pristine NiAl (110) facet, surface Ni atom (bonded to 6 Al and 4 Ni, and to C of the adsorbate; level with the adsorbate-free surface's top heavy atom; one of 2 alike) beside intact adsorbed Cr(CO)6, θ = 1.08 nm⁻² | RPBE ΔSCF on r²SCAN+rVV10 geometries (remark: its lab check passed, but had no case like this; at best metastable, as a reacted form is lower) | BE(Ni 2p3/2) relative to the Fermi edge with single-line experimental calibration: 853.51 eV | Ni 2p3/2 binding energy shift relative to the substrate peak: 0.64 eV
bare NiSi(010), in the setting Pnma, whose b is the shortest axis, surface Ni atom (bonded to 4 Si, and to C and Al of the adsorbate; 0.3 Å above the adsorbate-free surface's top heavy atom) beside intact adsorbed AlMe3, coverage 0.89 per nm² | RPBE ΔSCF on r²SCAN+rVV10 geometries (remark: its lab check passed, but had no case like this; the thin slab distorts; the surface is metastable, as it has a lower form; its calibration, in a metal, may not carry over; at best metastable, as a reacted form is lower) | BE(Ni 2p3/2) relative to the Fermi edge with single-line experimental calibration: 853.15 eV